Simulation summary

According to PET-OMAD-S (machine-learned potential), AlZn3V3 [P6_3/m] has an E_form of -0.06 eV/atom.
According to PBEsol, a neutral tellurium-on-yttrium antisite defect (site 2 of 2) in ZnY6Te3S2 [C2/m] (36-atom supercell) has a density of states within about 0.4 eV of the Fermi energy of 0.438 states/eV per atom.
At the PBEsol level, the GaCo3Fe2(10-10) surface [P-3m1] (t_film = 10.3 Å) shows a magnetic moment per atom of 1.58 μB/atom.
According to AM05, bismuth substituting for tin (site 1 of 3) in Sn5Pd [Fmmm] (site fraction 1/20) (remark: doubtful: it includes the strain energy of another functional's geometry) has a substitution energy of 0.05 eV.
According to r2SCAN, the (10-10) surface of BaCu2Si [P63/mmc] (10.7 Å film) has an E_vac − EF of 2.79 eV.
At the MS0 level, NbRbAsO5Cl [P4/nmm] (remark: doubtful: it includes the strain energy of another functional's geometry) shows an E_form of -2.09 eV/atom.
At the r2SCAN level, zinc substituting for silicon in PdZrSi [Pnma] (25% Zn-doped) shows a cell parameter a of 6.661 Å, a b lattice parameter of 3.874 Å, a lattice constant c of 7.706 Å, a mean distance between the dopant and its 9 nearest neighbours of 2.710 Å and a relative change in volume per atom of 0.950 %.
At the PET-OMat-S (machine-learned potential) level, Cr3Mo3W6C2N10 [Cm] shows a transverse sound velocity vt of the polycrystalline aggregate of 4.103 km/s and a Debye characteristic temperature from elastic data of 635.2 K.
According to PBEsol, copper substituting for magnesium in double perovskite La2MgGeO6 (site fraction 1/4) has a net spin magnetisation per cell of 1 μB and a max. atomic spin moment ms of 0.621 μB.
At the r2SCAN+SOC level, neutral interstitial strontium in AuSr2 [Pnnm] (24-atom supercell) shows a density of states within about 0.4 eV of the Fermi energy of 0.735 states/eV per atom.
According to TM, the Ba6PN2(010) surface [C2/m] (t_film = 6.2 Å) (remark: doubtful: it includes the strain energy of another functional's geometry) has a surface formation energy of 0.43 J m-2.
At the r2SCAN+rVV10 level, AgIrBa2C [P4/mmm] shows a density of states within about 0.4 eV of the Fermi energy of 0.428 states/eV per atom.
According to PBEsol+D3(BJ), a freestanding sheet of In2Sb4Se4Te5 [Cm] (2L) has an EA of 4.72 eV.
At the PBEsol level, the AlAg2Y(110) surface [Fm-3m] (t_film = 9.5 Å) shows an E_vac − EF of 3.60 eV.
At the PBE0 level, nickel substituting for titanium (site 1 of 2) in barium titanate [C222_1] (site fraction 1/6) shows a calculated largest eigenvalue gap in the neighborhood of the Fermi level of 3.104 eV and a calculated HOMO-LUMO energy gap ΔEHL of 3.104 eV. As measured, undoped BaTiO3 (perovskite) has a band gap of 3.4 eV (thermal gap (electron-hole ionisation enthalpy), extrapolated to 0 K).
At the HSE06 level, cadmium substituting for copper in copper cobalt germanium sulfide [I-42m] (site fraction 1/8) (remark: not the ground state) shows a calculated largest eigenvalue gap in the neighborhood of the Fermi level of 1.313 eV, a calculated HOMO-LUMO energy gap ΔEHL of 0.000 eV, a net spin magnetisation per cell of 11 μB and a max. atomic spin moment ms of 2.387 μB.